First-principles data

| Crystal | Symmetry | System | Functional | Density of states within about 0.2 eV of the Fermi energy [states/eV per atom] | Mean Fermi speed [10⁵ m/s] | Elastic strain energy [meV per atom] | Average in-plane stress (tensile positive) [GPa] |
|---|---|---|---|---|---|---|---|
| molybdenum monoarsenide (MoAs) | #109 | +1% biaxial strain in the (001) plane | revPBE | 0.746 | 3.310 | 3.000 | 2.876 |